First-principles data

* Cu4MnSe4 (I-42m): PBEsol ΔE_f -0.20 eV/atom
* LiBeAs (P6_3/mmc): WC ΔE_f -0.01 eV/atom
* AgZn2Ga (R3m): LDA ΔE_f 0.00 eV/atom
* Sc6Co3IrSn2 (I4mm): SevenNet-0 (machine-learned potential) ΔE_f -0.62 eV/atom
* SrVO2 (C2/m): PBEsol ΔE_f -2.18 eV/atom
* Ca3YLu2Ir6 (Cmmm): HSE06 ΔE_f -0.57 eV/atom
* HfNbTi2C4 (P2/m): HSE06 (remark: doubtful: it includes the strain energy of another functional's geometry) ΔE_f -0.95 eV/atom
* Hf4ZrS5Se5 (P3m1): HSE06+D3(BJ) (remark: doubtful: it includes the strain energy of another functional's geometry) ΔE_f -1.69 eV/atom
* ZnCd2Al2Se6 (P1): SG4 ΔE_f -0.63 eV/atom
* Ba2Ca2SiGeS8 (Pm): MACE-MPA-0 (machine-learned potential) ΔE_f -1.50 eV/atom
* SrLaAgSe3 (Cmcm): r²SCAN ΔE_f -1.80 eV/atom
* Pt5Li (P4/mmm): PBEsol ΔE_f -0.13 eV/atom
* Ba2SnO4 (Fddd): PBEsol ΔE_f -2.33 eV/atom
* Sc3InBN5 (Imm2): r2SCAN+SOC ΔE_f -0.90 eV/atom
* NaAgH3 (I4/mmm): HSE06 ΔE_f 0.09 eV/atom
* LaAuSi (Pmma): LDA (remark: doubtful: it includes the strain energy of another functional's geometry) ΔE_f -0.76 eV/atom